Calculated properties

When Ga2BAs3 (Imm2) ((010) in-plane biaxial strain of -1%) is calculated with DFT-PBE, the elastic strain energy is 2.336 meV/atom and the average in-plane normal stress (+ tensile, − compressive) is -1.786 GPa.

When RuRhCo2 (P3m1) ((0001) in-plane biaxial strain of +0.75%) is calculated with PET-OMat-S (machine-learned potential), the elastic strain energy is 1.922 meV/atom and the average in-plane normal stress (+ tensile, − compressive) is 3.187 GPa.